Calculated properties

* Si-doped AlN (P63mc, 1.39% of Al sites substituted, 6.7×10²⁰ cm⁻³), neutral dopants in periodic images, cell of undoped host at r2SCAN, Cs, no SOC: LAK on r2SCAN geometries (remark: not checked against measurements; another form is close in energy, and other methods may prefer it) percentage contribution of silicon to the conduction band minimum (CBM) 1.6 %, conduction-band-edge spin splitting ΔEc (minority − majority) -0.060 eV